First-principles data

Task: estimate the RPBE-D3//r2SCAN+rVV10 result for Ta(NMe2)5 adsorbed on α-cristobalite SiO2(101) with 4.9 Si-CH3 per nm² (coverage 0.61 per nm², intact) (remark: not checked against measurements).
Answer: adsorption energy E_ads (negative = exothermic) -0.65 eV